Crystal & Symmetry & System & Method & Remark & Result \\
\hline
c-elemental silicon & - & complex formed by a F interstitial and Pt at a substitutional site (Fᵢ–Pt_Si), charge state -1 & r²SCAN & such values missed their lab check; one k-point can split like atoms by about 0.3 eV; the frozen core may make Si's shifts 10 to 20% too large & initial-state Si 2p core-level binding energy shift relative to the pristine crystal for an atom 4.9 Å from the defect center (higher value of 2 inequivalent site types at that distance) -0.32 eV; initial-state Si 2p core-level binding energy shift relative to the pristine crystal for an atom 6.0 Å from the defect center -0.43 eV \\
β-trisilicon tetranitride & P6₃/m & complex formed by an O interstitial and C on the N site (Oᵢ–C_N), +1 charge state, on the 3-fold coordinated N site (N–Si = 1.73 Å) & r²SCAN & such values missed their lab check; the frozen core may make Si's shifts 10 to 20% too large & initial-state Si 2p core-level binding energy shift relative to the pristine crystal for an atom 2.1 Å from the defect center 0.23 eV; initial-state Si 2p core-level binding energy shift relative to the pristine crystal for an atom 2.2 Å from the defect center 0.83 eV; initial-state Si 2p core-level binding energy shift relative to the pristine crystal for an atom 2.3 Å from the defect center 0.32 eV; initial-state contribution to the Si 2p XPS binding-energy shift from the pristine crystal, averaged over 2 atoms 3.3 Å from the defect centre 0.71 eV \\